DFT results

Q: What does PBEsol on HSE06 geometries give for the Al–Au complex (Al_Si–Au_Si) in diamond cubic silicon (charge +1, spin 1/2, about Cs symmetry, nucleus: Si with 3 Si at 2.34 to 2.36 Å and 1 Au at 2.42 Å, with the most spin) (remark: the isotropic part lacks core polarization)?
A: The ²⁹Si isotropic hf coupling (Axx + Ayy + Azz)/3 is -38.3 MHz and the silicon-29 dipolar hyperfine coupling constant (A∥ − A_iso)/2 is -19.6 MHz.